ωB97X-D3(BJ) gives gaseous (SiCl3)2O⁺ (doublet, cation of: hexachlorodisiloxane) a zero-point vibrational energy of 0.471 eV. r2SCAN+rVV10 predicts that RuO4 on H-terminated 4H-SiC(0001), all top-layer Si dangling bonds capped by H (coverage 1.02 per nm², intact) (remark: not checked against measurements; at best metastable, as a reacted form is lower in r2SCAN+rVV10) has an adsorption energy (negative if bound) of -0.28 eV. rev-vdW-DF2 gives CHCC* → CH* + C2* on Co/Si-terminated CoSi(100) a breaking C–C bond length in the transition state of 2.05 Å, a magnitude of the imaginary vibrational wavenumber at the saddle point, slab kept rigid of 517 cm-1, a Q_ads^TS (Bader, net) of -2.71 e and a ZPE correction to the forward barrier of -0.08 eV. RPA+rSE@PBEsol//r2SCAN+rVV10 gives SiMe3(OMe) adsorbed on hydroxylated monoclinic HfO2(-111), with 2.3 terminal OH and 2.3 bridging OH per nm² (coverage 0.76 per nm², intact) (remark: not checked against measurements; at best metastable, as a reacted form is lower in r2SCAN+rVV10) an adsorption energy (negative if bound) of -1.38 eV. ωB97X-D3(BJ) gives the gas-phase ligand exchange Rh(C2H4)2(acac) + BH3 → RhH(C2H4)2 + BH2OC(CH3)(CHC(CH3)(O)) (acac: acetylacetonate) a reaction entropy change ΔS at 298 K and a pressure of 1 bar of 40.8 J/(mol K) and a ΔZPVE from reactants to products of 6.8 kJ mol⁻¹. RPBE//rev-vdW-DF2 gives Co(CO)3(NO)* → Co(CO)2(NO)* + CO* on Al/Co-terminated CoAl(110) a transition-state energy relative to the adsorbed reactant of 0.00 eV and a transition-state energy referenced to the vapor-phase reactant of -1.10 eV. PW6B95-D3(BJ)//ωB97X-D3(BJ) predicts that the gas-phase addition MoO2F2 + CH3OH → MoO(CH3O)(OH)F2 (remark: not checked against measurements) has a 298 K activation enthalpy for the singlet channel measured from the separated-reactant asymptote of 44.6 kJ mol⁻¹. HSE06 on r2SCAN geometries gives Si substituting for N at a prismatic stacking fault (PSF) on (11-20) in GaN (gallium(III) nitride) [P6_3mc] (with a shift of 1/2[1-101], charge -1) (remark: not checked against measurements) a ΔE_seg (site adjacent to the fault plane, nearest position, negative = segregation favored) of -0.503 eV. PBEsol (partly with r2SCAN force constants) + T-matrix and Boltzmann transport gives a N-for-Sb substitution in cubic aluminium antimonide (neutral, 1e20 defects/cm³) (remark: the same calculation in r2SCAN missed its lab check) an average phonon-defect relaxation rate 1/τ at 0.5 THz, mass mismatch only of 0.061 ns⁻¹, an average phonon-defect relaxation rate 1/τ at 1 THz, mass mismatch only of 0.99 ns⁻¹, an average phonon-defect relaxation rate 1/τ at 1.5 THz, mass mismatch only of 7.9 ns⁻¹, an average phonon-defect relaxation rate 1/τ at 2 THz, mass mismatch only of 32 ns⁻¹ and an average phonon-defect relaxation rate 1/τ at 3 THz, mass mismatch only of 130 ns⁻¹. r2SCAN+rVV10 predicts that wurtzite GaN co-doped with Mg (4.17% of cation sites) and Zr (4.17% of cation sites) (stress-free, one quasi-random Ga44Mg2Zr2N48 cell) (remark: not checked against measurements) has an a-axis length of 3.202 Å and a cell length c of 5.189 Å. r2SCAN+rVV10 predicts that t-HfO2 (space group P42/nmc) with 12.5% Si placed in adjacent cation planes in turn, the planes perpendicular to b of the polar phase (stress-free, Hf28Si4O64 cell) has an effective CN of Si of 4.0, a mean bond length of silicon atoms of 1.666 Å, an effective CN of Hf of 6.8, a mean bond length of hafnium atoms of 2.142 Å, an effective CN of O of 2.8 and a mean bond length of oxygen atoms of 2.015 Å. ωB97M-V//PBE0-D3(BJ) gives the gas-phase reaction Hf(NMe2)3(OMe) → HfH(NMe2)3 + HCHO (remark: not checked against measurements; the saddle lies below the separated products) a single-step barrier height in enthalpy at 298 K of 233.5 kJ mol⁻¹, a GTS − G_reactants at 298 K and 1 bar, single step of 238 kJ mol⁻¹, a GTS − G_reactants at 500 K and 1 bar, single step of 239 kJ mol⁻¹ and a GTS − G_reactants at 700 K and 1 bar, single step of 238 kJ mol⁻¹. RPBE on rescaled rev-vdW-DF2 geometries gives Ag substituting for one Si atom at a depth of 4.2 Å in Si-terminated RhSi(011) (MnP structure) (axes b < a < c) (remark: the same calculation in rev-vdW-DF2 missed its lab check on pure metals) a formation energy of substitutional Ag on the Si site (referenced to the elemental solids) of 3.43 eV. HSE06 on r2SCAN geometries gives an O atom (bonded to 2 In and 2 Ga; 3.55 Å from the defect) at interstitial H (charge +1; as a hydroxyl; nearest metals In at 2.4 Å, In at 2.6 Å, In at 2.7 Å, In at 2.7 Å and Ga at 2.9 Å) in amorphous indium-gallium oxide (2:1 In:Ga) (remark: such values missed their lab check; a learned potential made the glass; the sign means little, as η is near 1) a nuclear quadrupole coupling constant C_Q of ¹⁷O of -2.56 MHz. rev-vdW-DF2 gives Mo((CH3)3CN)2(HN(CH3)2)(NH2) adsorbed on Mo/N-terminated β-Mo2N(001) (remark: the program warned about an electronic state) a shortest Mo_ads–Mo_surf distance of 2.74 Å, a shortest N–Mo bond length between adsorbate and surface of 2.00 Å, a C-C bond length of the adsorbed species of 1.54 Å, a maximum Mo-N bond length within the adsorbate of 2.36 Å and a maximum C-N bond length within the adsorbate of 1.48 Å. scalar-relativistic PBE0 gives the barium–iridium neutral-atom pair in isolation (lowest electronic state found, head-on collision, by centre-of-mass energy) (remark: not checked against measurements; lacks spin-orbit coupling, which matters here) a classical turning point at 1 eV of 1.840 Å, a classical turning point at 3 eV of 1.783 Å, a classical turning point at 10 eV of 1.660 Å, a classical turning point at 30 eV of 1.487 Å and a classical turning point at 100 eV of 1.250 Å. LAK on r2SCAN geometries gives an O atom (neighbours Ga at 1.91 Å (which has 3 O), Zn at 1.95 Å (3 O), Zn at 2.06 Å (4 O), Zn at 2.14 Å (4 O); 2.7 Å from the defect) at an O vacancy (charge +1; the missing O was bonded to 2 Ga and 3 Zn; nearest metals Ga at 1.6 Å, Zn at 2.3 Å, Zn at 2.4 Å, Ga at 2.4 Å and Zn at 2.4 Å) in low-density amorphous structure of InGaZnO4 at 5.53 grams per cubic centimetre (remark: not checked against measurements; a learned potential made the glass; this form is never the stable one in HSE06) a ¹⁷O Fermi contact term of -89.0 MHz, a ¹⁷O hyperfine tensor eigenvalue closest to zero of -76.0 MHz, an intermediate-magnitude principal value of the ¹⁷O hyperfine tensor of -76.0 MHz and a largest-magnitude ¹⁷O A-tensor principal component of -114 MHz. harmonic transition-state theory on RPBE//rev-vdW-DF2 predicts that the formation of dmap* and SiH2* from SiH2OCH(CH2N(CH3)2)(CH3)* on the (111) surface of copper (dmap: 1-dimethylamino-2-propoxide) has a log10 k_fwd (s⁻¹) at 200 °C of -1.8, a log10 k_fwd (s⁻¹) at 300 °C of 0.8, a log10 k_fwd (s⁻¹) at 400 °C of 2.5 and a common logarithm of the rate constant of the back reaction in s⁻¹ per site, at 300 °C and unit coverages of 8.6. HSE06 on r2SCAN geometries gives an In atom (bonded to 5 O; 2.45 Å from the defect) at interstitial H (charge -1; as a hydroxyl; nearest metals In at 2.4 Å, In at 2.5 Å, In at 2.6 Å, Ga at 2.9 Å and In at 2.9 Å) in amorphous indium-gallium oxide (3:1 In:Ga) (remark: such values missed their lab check, which had only other elements; a learned potential made the glass; it may ionize in a larger cell; metals trap two of the electrons, and in HSE06 such forms are almost never as stable as charge +1) a C_Q (e²qQ/h) of ¹¹⁵In of -233 MHz. optB88-vdW//rev-vdW-DF2 gives the reaction SiCl2N(C(CH3)(NCH3))(CH3)* → SiClN(C(CH3)(NCH3))(CH3)* + Cl* on Sc/Si-terminated ScSi(010) (axes c < a < b) (remark: the same calculation in rev-vdW-DF2 missed its lab check) a transition-state energy relative to the adsorbed reactant of 0.15 eV. ωB97M-V//ωB97X-D3(BJ) predicts that the gas-phase dissociation TaF5(NHMe2)⁺ (in loosely held pieces) → TaF4(NHMe2)⁺ + F (remark: not checked against measurements) has a 0 K dissociation energy of 3.27 eV. HSE06 on r2SCAN geometries (VASP) gives Sn on In's site at the intrinsic stacking fault on (111) in InSb [F-43m] (charge +1, relative to its site in the bulk on the polar fault's lower-energy side) (remark: not checked against measurements; uncertain by about 0.005 eV from the potential step across the fault) an E_site at d = 0.5 Å from the fault center (cation-face side, hexagonal layer) of -0.002 eV and a site energy E_site in hexagonal (ABA) stacking at a distance of 3.3 Å from the central plane of the fault in the anion-face direction of 0.009 eV. RPBE on r2SCAN geometries predicts that a recoil event initiated on the carbon sublattice of C (carbon) [Fd-3m] (bonded to 4 C, 184-atom cell at 0 K, kicked along [-1 -0.52 -0.09], 43° from pointing at a bonded neighbour, on a line that passes 0.8 Å from the C atom 2.4 Å ahead, one trajectory after a recoil of 39.1 eV) (remark: not checked against measurements) has a highest potential energy of any trajectory frame, referenced to the ideal crystal of 32.38 eV. LAK on r2SCAN geometries predicts that an O atom (bonded to 2 In and 1 Ga; 3.20 Å from the defect) at an O vacancy (charge 0; the missing O was bonded to 1 In and 3 Ga; nearest metals In at 1.5 Å, Ga at 1.6 Å, Ga at 2.7 Å, Ga at 2.7 Å and Ga at 3.1 Å) in amorphous indium-gallium oxide (1:1 In:Ga) (remark: such values missed their lab check; a learned potential made the glass; includes a lasting rearrangement of the glass) has a nuclear quadrupole coupling constant C_Q of ¹⁷O of 5.74 MHz.